Simulation summary

gaseous B(OH), name: hydroxoboron; ωB97X-D3(BJ); harmonic frequency 1 of 3 (lowest to highest): 578 cm-1; harmonic frequency 2 of 3 (lowest to highest): 1430 cm-1; harmonic frequency 3 of 3 (lowest to highest): 3860 cm-1
N2H4 on clean TiN(100), molecular adsorption, coverage 0.86 nm⁻²; rev-vdW-DF2 (remark: the same calculation in r2SCAN+rVV10 missed its lab check; the program warned about an electronic state); adsorption energy (negative if bound): -1.10 eV